Calculated properties

r2SCAN predicts that a Ga atom (bonded to 4 O; 2.45 Å from the defect) at interstitial H (charge +1; as a hydroxyl; nearest metals Ga at 2.4 Å, Ga at 2.5 Å, In at 2.5 Å, In at 2.6 Å and Zn at 3.3 Å) in amorphous form of InGaZnO$_{4}$ (remark: not checked against measurements; a learned potential made the glass; without the cell's charged background, about 0.2 eV higher per unit of positive charge; with the core hole its sign may differ) has an initial-state Ga 1s core-level binding energy shift relative to the Ga average in the defect-free film of 0.23 eV and a ΔE$_{B}$(Ga 1s, initial state) with respect to the same site in the defect-free cell of 0.18 eV.